{"formula": "Ge3Si5", "sg": "Amm2", "case": "-2.4% uniaxial strain along [010]", "xc": "GFN1-xTB (tight binding)", "remark": "without LO-TO splitting", "highest phonon wavenumber at q = 0 (without LO–TO splitting) [cm-1]": 437}